Calculated properties

Pb2SbAsO4I2 (Amm2, #38) by r²SCAN (remark: doubtful: the cell and its end members may not have kept one structure) => mixing energy relative to PbSbO2I and PbAsO2I in the Cmcm structure 6.163 meV atom⁻¹